DFT results

[hybrid DFT (HSE06)] ordered InP₀.₂As₀.₈(110) surface in #139, t_film = 11.2 Å: work function = 4.8 eV
[r2SCAN+rVV10] ScPt₃Ga₃(0001) surface in #148, t_film = 11.7 Å: work function = 3.0 eV
[DFT-PBEsol] AuNiBi2 in P-3m1, (10-10) surface, 7.5 Å film: work function = 4.3 eV
[DFT-PBEsol] Pd₆InBi₂, slab model of the (10-10) surface, thickness t ≈ 13 Å (ordered-cell indices), Ni substitution at the outermost Pd sites: work function = 4.4 eV
[DFT (r2SCAN)] L12 NbIr₃(311) surface, t_film = 4.7 Å: work function = 4.9 eV
[TASK] CuNiO2 in C2/m, (100) surface, 4.8 Å film (remark: doubtful): work function = 4.2 eV
[DFT-PBEsol] Ni₂AuCuSn₄(10-10) surface in #164, t_film = 10.5 Å: work function = 4.4 eV
[DFT-PBEsol] HfPd5In4 in P4/mmm, (101) surface, 9.7 Å film: work function = 4.6 eV